Simulation summary

- Si3C (Pmn21), (100) surface, 6.7 Å film: PW91 electron affinity 4.6 eV
- SiGe (C2/m), (001) surface, 13.4 Å film, hydrogen-capped: PBEsol electron affinity 3.8 eV
- SiS2 (P4_2/nmc), atomically thin sheet, thickness of 3 layers: HSE06@PBE electron affinity 3.6 eV
- SnBiSbTe4 (R3m), atomically thin sheet, thickness of 2 layers: HSE06 (remark: doubtful) electron affinity 4.3 eV
- MgZnO2 (11-20) (P3m1), 9.8 Å thick layer: r2SCAN electron affinity 3.4 eV
- Mg2STe (Cm), (010) surface, 10.8 Å film: PBE electron affinity 3.3 eV
- galena (PbS) (Fm-3m), (1 1 0)-oriented surface, 4.3 Å thick layer: HSE06 electron affinity 2.8 eV [measured: PbS (Fm-3m): electron affinity 4.6 eV (300 K)]
- K2NaAlAs2 (Ibam), (010) surface, 7.6 Å film: LDA electron affinity 1.5 eV